DFT results

compound; symmetry; system; method; remark; surface energy per unit area [J/m2]
CdCl2-type cadmium bromide; R3̄m; (0001) surface; r²SCAN+rVV10; -; 0.10
intermetallic CeZr₃; Pm3̄m; (100) surface; PBE; -; 1.21
intermetallic BaPt₃; R3̄m; (101̄4) surface; r²SCAN; -; 1.10
intermetallic LaPd₂In; P6₃/mmc; (101̄3) surface; r²SCAN; -; 1.02
NiBi3; Pnma; (101) surface, no spin; r²SCAN+rVV10; -; 0.32
Th₂N₃H; P3m1; (101̄0) surface; r²SCAN+rVV10; -; 1.20
intermetallic CsPd₅Pb₃; P4/mmm; (001) surface, another cut; r²SCAN; -; 0.49
La(CN)₃; Fm3̄m; (210) surface; r²SCAN+rVV10; perhaps lowered by a distortion; 0.48
cobalt silicide Co₃Si; Pm3̄m; (111) surface; PBE; -; 1.79
PbCuOBr; P21/m; (011) surface; rev-vdW-DF2; perhaps lowered by a distortion; 0.24
YPd2In; Fm-3m; (111) surface; r²SCAN; -; 1.37
rubidium barium telluride Rb₂BaTe₂; P3̄m1; (011̄2) surface; r²SCAN+rVV10; -; 0.28